Formula  Case  Functional  Remark  Result
bare (111)-oriented iridium surface  Ru atom (bonded to 6 C, and to 4 Ir of the surface) of intact adsorbed RuCp2, surface coverage 0.98 nm⁻²  r2SCAN+rVV10  partly dissociated, with a bond stretched by over 18%; at best metastable, as a reacted form is lower  minimum Ru–C bond length 2.16 Å; d_max(Ru–C) 2.29 Å; shortest adsorbate–surface Ru–Ir distance 2.53 Å; max. Ru-Ir bond length (adsorbate-substrate) 3.23 Å; z coordinate relative to the highest non-hydrogen atom of the slab without adsorbate 2.1 Å
silanol-terminated SiO2 (α-cristobalite, (101) face) with 4.9 single ≡Si–OH sites per nm²  Ru atom (in a molecule with no bond to the surface; bonded to 8 C) of intact adsorbed RuCpEt(CO)2, surface coverage 0.61 nm⁻²  r2SCAN+rVV10  -  minimum Ru–C bond length 1.85 Å; d_max(Ru–C) 2.29 Å; z coordinate relative to the highest non-hydrogen atom of the slab without adsorbate 2.6 Å
bare (0001)-oriented cobalt surface  Ru atom (bonded to 8 C, and to 3 Co of the surface) of intact adsorbed (benzene)(1,3-cyclohexadiene)ruthenium, surface coverage 1.19 nm⁻²  r2SCAN+rVV10  partly dissociated, with a bond stretched by over 18%  minimum Ru–C bond length 2.15 Å; d_max(Ru–C) 2.44 Å; shortest adsorbate–surface Ru–Co distance 2.74 Å; max. Ru-Co bond length (adsorbate-substrate) 2.88 Å; z coordinate relative to the highest non-hydrogen atom of the slab without adsorbate 2.5 Å